First-principles data

crystal	system	theory	charge on the Pd atom from Hirshfeld population analysis (HPA) [e]	Hirshfeld spin density on Pd
gaseous PdMe2(PMe3)⁺	doublet, rearranged, cation of: dimethyl(trimethylphosphine)palladium	ωB97X-D3(BJ)	0.52	0.81